Simulation summary

tellurium(IV) iodide (TeI₄) [I4₁/amd, #141], +1.2% biaxial strain in the (001) plane; DFT (LDA); electron band mass: 1.34 m₀
C₂₄H₂₀ClNO₂S₂ [P1̄, #2]; rev-vdW-DF2 (remark: doubtful); electron band mass: 6.55 m₀
Si2CN4 [Aea2], +1% uniaxial strain along [010]; DFT-HSE06; electron band mass: 0.92 m₀
CB₄Cl₆O [R3m, #160], at 0.5 GPa; r2SCAN+D4 (remark: doubtful); electron band mass: 2.09 m₀
C₂H₈FN₄O₄P [Cc, #9]; rVV10 (remark: doubtful); electron band mass: 3.39 m₀
LaYbSe₂S [Cmc2₁, #36], +0.75% uniaxial strain along [010]; DFT-PBEsol; electron band mass: 0.54 m₀
MgAu₂SiS₂Se₂ [C2, #5]; MS0; electron band mass: 0.61 m₀
Ba2Al3GaSe8 [Pm]; optB86b-vdW; electron band mass: 0.54 m₀
Ga3N2As [R32]; HSE12s; electron band mass: 0.25 m₀
Ruddlesden-Popper distrontium titanate [I4/mmm, #139], +4.5% uniaxial strain along [110], other dimensions held; DFT-PBEsol (remark: doubtful); electron band mass: 0.63 m₀
C₁₄N₂H₆SeS [P1, #1]; PBEsol+D3(BJ); electron band mass: 0.46 m₀
Sr₃MgFe₂O₉ [P3̄m1, #164], -4.5% biaxial strain in the (0001) plane, other dimensions held; DFT-r2SCAN; electron band mass: 0.63 m₀
hexagonal Ge₂Bi₂Te₅; DFT-r2SCAN; electron band mass: 0.11 m₀
RbKTiCl₆ [I4̄, #82], on the lattice of RbKZrCl6; DFT-r2SCAN (remark: doubtful); electron band mass: 3.25 m₀
CaMoSe₄ [I4₁/a, #88]; DFT-HSE06; electron band mass: 0.67 m₀
CuBSSe [Cc, #9], at 12 GPa; DFT-HSE06; electron band mass: 0.37 m₀
Rb₂GeBr₂I₂ [I4/mmm, #139]; LDA (VWN); electron band mass: 0.19 m₀
ZrSnPtS₆ [P3m1, #156], -0.5% biaxial strain in the (0001) plane; revTPSS; electron band mass: 0.57 m₀
CsSrBi [P4/nmm, #129], at 2 GPa; DFT-HSE06; electron band mass: 0.18 m₀
AlGaSe2 [Cm]; rVV10; electron band mass: 0.12 m₀
NaInHfF₆ [P312, #149], +1% biaxial strain in the (10-10) plane; AK13 (remark: doubtful); electron band mass: 2.71 m₀
NaP₃O₄Br₂ [Amm2, #38]; mTASK; electron band mass: 0.45 m₀
SiCl₂F₃Br [Cmce, #64], at 0.5 GPa; r2SCAN+D3(BJ); electron band mass: 2.36 m₀
Ca₃Y₃As₂PS₃ [Cm, #8]; DFT-HSE06 (remark: doubtful); electron band mass: 0.30 m₀